Computed values

monoclinic ZrO2 (P21/c), Ru on Zr's site, charge -3, spin 1/2, about C1 symmetry, nucleus: Zr with 7 O at 2.01 to 2.30 Å and 1 Ru at 2.79 Å, 2.79 Å from the atom with the most spin by DD-PBE0 on HSE06 geometries (remark: not checked against measurements; this charge is never the stable one) => quadrupole coupling eQVzz/h of ⁹¹Zr -18.7 MHz
ordered Hf0.5Zr0.5O2 (Pc, monoclinic), magnesium at the hafnium position paired with lanthanum at the hafnium position (Mg_Hf–La_Hf), polar orthorhombic phase, Hf and Zr in alternate (001) planes, charge 0, spin 1/2, about C1 symmetry, nucleus: Zr with 7 O at 2.04 to 2.30 Å, 2.1 Å from the atom with the most spin by PBEsol on HSE06 geometries (remark: a lower, rearranged state exists) => quadrupole coupling eQVzz/h of ⁹¹Zr -50.9 MHz, net spin on the atom (in its Voronoi cell) -0.005 electrons